Computed values

[r2SCAN meta-GGA] Al₄ScCa (R3̄m): E_form = -0.4 eV atom⁻¹